First-principles data

amorphous In-Zn oxide (In:Zn = 1:5), Zn atom (neighbours O at 1.92, 1.93, 1.96 and 1.97 Å; nearest metal Zn at 2.79 Å; 3.03 Å from the defect) at interstitial H (charge 0; as H on metal; nearest metals Zn at 1.7 Å, Zn at 1.8 Å, Zn at 2.1 Å, Zn at 3.0 Å and Zn at 3.1 Å) | HSE06 on r2SCAN geometries (remark: a learned potential made the glass; the structure isn't a minimum in HSE06; the isotropic part lacks core polarization; this form is never the stable one in HSE06) | isotropic ⁶⁷Zn hyperfine coupling constant: -8.7 MHz | ⁶⁷Zn hyperfine principal value (smallest in magnitude): -6.9 MHz | principal ⁶⁷Zn HFCC (middle in magnitude): -9.1 MHz | ⁶⁷Zn hyperfine principal value (largest in magnitude): -10.0 MHz
unsupported 8-cation-layer ZrO$_2$ (112) slab cleaved from the tetragonal P42/nmc phase, indexed on a 3.6 × 3.6 × 5.2 Å cell, at -3% biaxial strain, bare | r2SCAN on r2SCAN+rVV10 geometries (remark: not checked against measurements) | E$_{bulk}$(parent crystal, same strain) − E$_{bulk}$(monoclinic P21/c, unstrained): 149.9 meV per cation
amorphous In2O3, O atom (bonded to 4 In; 3.90 Å from the defect) at an O vacancy holding two H (charge +2; as one H on metal and a hydroxyl; the missing O was bonded to 4 In; nearest metals In at 2.0 Å, In at 2.3 Å, In at 2.4 Å, In at 3.0 Å and In at 3.7 Å) | r²SCAN (remark: such values missed their lab check; a learned potential made the glass) | ¹⁷O QCC (C_Q): 1.61 MHz | EFG tensor asymmetry: 0.76
bare C54-TiSi2(001), tricarbonyl(trimethylenemethane)ruthenium adsorbed on a full inhibitor layer of butylphosphonic acid (bound by BuPO3H2 → PC4H10O3* + H*; 3.8 per nm²), 1.57 nm² cell | optB88-vdW//r2SCAN+rVV10 (remark: not checked against measurements; the slab has a lower form) | molecular E$_{ads}$, negative for exothermic adsorption: -0.95 eV
bond scission of adsorbed CH$_2$CHCCH that gives CHCHCCH* and H* on ruthenium (10$\bar{1}$1) | r2SCAN+rVV10//rev-vdW-DF2 (remark: not checked against measurements) | reaction energy E$_{rxn}$, non-interacting separate adsorbates: -0.52 eV
monoclinic hafnium dioxide [P2$_1$/c, No. 14], Fe interstitial, charge +1, spin 3/2, about Ci symmetry, nucleus: O with 4 Hf at 2.17 to 2.27 Å, 2.61 Å from the atom with the most spin, mean of 2 alike | r2SCAN on HSE06 geometries (remark: in a test radical the isotropic part was over 25% off the all-electron value) | isotropic hyperfine interaction with the oxygen-17 nucleus: -6.68 MHz | uniaxial hyperfine constant b of the oxygen-17 nucleus (A∥ = a + 2b): -1.67 MHz
amorphous indium gallium zinc oxide with an atomic ratio of In:Ga:Zn = 4:2:3, O atom (bonded to 2 In and 1 Ga at 1.81 to 2.24 Å), defect-free, quenched sample 4 | HSE06 on r2SCAN geometries (remark: such values missed their lab check; a learned potential made the glass) | ¹⁷O QCC (C_Q): 4.87 MHz
carborundum [P6$_3$mc, No. 186], substitutional Cu on the Si site at the C core of the basal 30° Shockley partial dislocation, 4H polytype, Burgers vector 1/3⟨1-100⟩, line along ⟨11-20⟩, glide plane (0001), core structure: glide set, with its core atoms paired along the line, one defect per 12.3 Å of line | r²SCAN (remark: this method missed its lab check in Si) | defect–dislocation interaction energy at defect charge q = -1, with attraction counted as positive: 1.79 eV | defect–dislocation interaction energy at defect charge q = 0, with attraction counted as positive: 1.67 eV